{"formula": "InS (indium monosulfide)", "sg": "Pnnm", "case": "Hf replacing In, 1 out of 16", "xc": "PET-MAD-S 1.6+D3(BJ) (machine-learned potential)", "substitution energy [eV]": -1.28}
{"formula": "Ba2In5Ga3", "sg": "P-4m2", "case": "neutral Ga vacancy (4-fold site), 30-atom cell", "xc": "PBEsol", "DOS within ~0.4 eV of EF [states/eV per atom]": 0.312}
{"formula": "Cd5S4Se", "sg": "R-3m", "case": "(11-20) surface, 3.8 Å film", "xc": "r2SCAN", "mean NN distance [Å]": 2.505, "film thickness t from the outermost nuclear positions [Å]": 2.526, "minimum nearest-neighbour distance [Å]": 2.487}
{"formula": "W₄Pt₅Cu", "sg": "P4/mmm", "xc": "MACE-MPA-0 (machine-learned potential)", "GH [GPa]": 126.2, "isotropic Young's modulus in the Voigt–Reuss–Hill (VRH) scheme [GPa]": 326.7, "C11 [GPa]": 477.5, "C12 [GPa]": 177.2, "C13 [GPa]": 174.1, "C33 [GPa]": 385.9}